trigonal TlCuCdSiS<sub>4</sub> (space group P3<sub>1</sub>, No. 144) / DFT (r2SCAN) / enthalpy of formation: -0.7 eV/atom
MgTaNb2O3 (space group P4/mmm) / DFT (r2SCAN) / magnetic moment: 0.0 μ_B/atom